Simulation summary

According to r2SCAN+D3(BJ), Al2SeS [Pmn21] has a hole mass (harmonic mean over directions) of 0.874 m_e. At the r²SCAN level, ordered Rb₂PdAs₀.₅P₁.₅ [Pm, #6] (remark: doubtful) shows a hole mass (harmonic mean over directions) of 0.694 m_e. According to r2SCAN+D4, Cd6Se3STe2 [C2] has a hole mass (harmonic mean over directions) of 0.239 m_e and an energy of mixing from Cd3Se2Te and Cd3S2Te in the I-4m2 structure of 1.008 meV/atom. At the SG4 level, Be2Zn2TeS3 [Pm] (remark: doubtful) shows a hole mass (harmonic mean over directions) of 0.423 m_e. According to rev-vdW-DF2, ordered PbS₀.₄Se₀.₆ [R3m, #160] (remark: doubtful: it relaxed to a cell whose proportions differ from the given one's by over 8%) has a hole mass (harmonic mean over directions) of 0.619 m_e. According to HSE06+D3(BJ), BrCu₂I₅Te [P1, #1] (remark: doubtful) has a hole mass (harmonic mean over directions) of 0.646 m_e. According to r²SCAN, AcLuNa₂S₄ [P2/m, #10] has a hole mass (harmonic mean over directions) of 0.713 m_e. At the r²SCAN level, AlKTe₂ [C2, #5] (remark: doubtful) shows a hole mass (harmonic mean over directions) of 1.771 m_e. At the LDA level, MgMoO₄ [Cmcm, #63] shows a hole mass (harmonic mean over directions) of 1.373 m_e. At the PBEsol level, Ba4As2ClBr [P2/m] (remark: doubtful) shows a hole mass (harmonic mean over directions) of 1.103 m_e. According to r2SCAN+SOC, K2PtS2 [Cmc21] (remark: doubtful) has a hole mass (harmonic mean over directions) of 2.046 m_e. According to LDA, CdGa2O4 [P-42m] (remark: doubtful) has a hole mass (harmonic mean over directions) of 0.708 m_e. At the r2SCAN+D3(BJ) level, LiAgGa2Se4 [I-4] shows a hole mass (harmonic mean over directions) of 0.491 m_e and a highest zone-centre vibration of the computed cell of 344.3 cm⁻¹. According to LDA, CdNa₂STe [P3m1, #156] has a hole mass (harmonic mean over directions) of 0.291 m_e. According to PBEsol, Cs₂O₂Zn [I4/mmm, #139] has a hole mass (harmonic mean over directions) of 1.816 m_e, a shear modulus (Hill average) of 8.63 GPa, a Young's modulus (Hill average) of 23.29 GPa, an elastic constant C11 of 31.64 GPa and an elastic constant C12 of 16.91 GPa. According to PBEsol, BaMnOS [P2₁/m, #11] (remark: doubtful) has a hole mass (harmonic mean over directions) of 2.899 m_e. At the PBEsol level, As₄Ca₃In₂ [C2/m, #12] (remark: doubtful) shows a hole mass (harmonic mean over directions) of 0.212 m_e. According to r²SCAN, AsMgPSn [I2₁2₁2₁, #24] has a hole mass (harmonic mean over directions) of 0.268 m_e, a shear modulus (Hill average) of 27.44 GPa, a Young's modulus (Hill average) of 71.15 GPa, a Poisson's ratio (Hill average) of 0.296 and a longitudinal speed of sound in a polycrystal of 4.906 km/s. According to r²SCAN, CaINSr [P3̄m1, #164] (remark: doubtful) has a hole mass (harmonic mean over directions) of 4.481 m_e. At the r²SCAN level, CdInN₄PZn [Pc, #7] shows a hole mass (harmonic mean over directions) of 1.018 m_e, a highest zone-centre vibration of the computed cell of 895.6 cm⁻¹ and an energy of mixing from Zn2InPN4 and Cd2InPN4 in the Pmn21 structure of 8.930 meV/atom. According to PBEsol, B₂GeMgO₆ [R3̄, #148] has a hole mass (harmonic mean over directions) of 1.407 m_e, a shear modulus (Hill average) of 100.3 GPa, a Young's modulus (Hill average) of 249.3 GPa, an elastic constant C11 of 392.5 GPa and an elastic constant C12 of 110.4 GPa. According to WC, Al₃AsP₂ [P3m1, #156] has a hole mass (harmonic mean over directions) of 0.309 m_e. At the PBEsol level, HgZn5Te6 [P3m1] shows a hole mass (harmonic mean over directions) of 0.185 m_e, a shear modulus (Hill average) of 21.55 GPa, a Young's modulus (Hill average) of 56.29 GPa, an elastic constant C11 of 78.04 GPa and an elastic constant C12 of 35.84 GPa. According to r²SCAN, CaPbSeO6 [P312] (remark: doubtful) has a hole mass (harmonic mean over directions) of 4.612 m_e.